Computed values

compound, system, theory, remark, result
amorphous InGaZnO4 quenched at 3 K/ps, "Zn atom (bonded to 5 O; to 4 O without the defect; 3.92 Å from the defect) at an O vacancy holding one H (charge +1; as H on metal; the missing O was bonded to 1 In, 1 Ga and 1 Zn; nearest metals Zn at 1.8 Å, In at 2.0 Å, Ga at 2.5 Å, Ga at 3.3 Å and In at 3.7 Å)", LAK on r2SCAN geometries, "such values missed their lab check; a learned potential made the glass; the sign means little, as η is near 1", C_Q(⁶⁷Zn) -6.4 MHz
amorphous Ga-Zn oxide (Ga:Zn = 5:1), "Zn atom (bonded to 4 O; 3.67 Å from the defect) at interstitial H (charge -1; as a hydroxyl; nearest metals Ga at 2.4 Å, Ga at 2.6 Å, Zn at 2.7 Å, Ga at 3.0 Å and Ga at 3.2 Å)", LAK on r2SCAN geometries, such values missed their lab check; a learned potential made the glass; metals trap two of the electrons; includes a lasting rearrangement of the glass, C_Q(⁶⁷Zn) 12.4 MHz
amorphous In-Ga-Zn oxide (In:Ga:Zn = 1:2:1), "Zn atom (neighbours O at 1.88, 1.90, 1.94 and 2.20 Å; nearest metal Ga at 2.83 Å; 3.06 Å from the defect) at interstitial H (charge +1; as a hydroxyl; nearest metals Ga at 2.4 Å, Ga at 2.8 Å, Ga at 2.8 Å, Zn at 2.8 Å and Ga at 2.9 Å)", r²SCAN, such values missed their lab check; a learned potential made the glass; includes a lasting rearrangement of the glass, C_Q(⁶⁷Zn) 37.6 MHz; η (EFG) 0.62
amorphous In-Zn oxide (In:Zn = 1:2), "Zn atom (bonded to 4 O; 3.98 Å from the defect) at an O vacancy (charge +2; the missing O was bonded to 2 In and 2 Zn; nearest metals In at 2.4 Å, Zn at 2.5 Å, Zn at 2.7 Å, In at 2.8 Å and Zn at 2.9 Å)", r²SCAN, such values missed their lab check; a learned potential made the glass; includes a lasting rearrangement of the glass, C_Q(⁶⁷Zn) 22.1 MHz; η (EFG) 0.77